DFT results

* ordered Hf0.5Zr0.5C (R-3m), +5.4% shear, axes [0001] and [1-100]: revPBE near-Fermi-level density of states (DOS, window half-width ≈ 0.2 eV) 0.138 states/eV per atom
* CuOPbS (Pmmm): LDA near-Fermi-level density of states (DOS, window half-width ≈ 0.2 eV) 0.383 states/eV per atom, average Fermi velocity 4.878 10⁵ m/s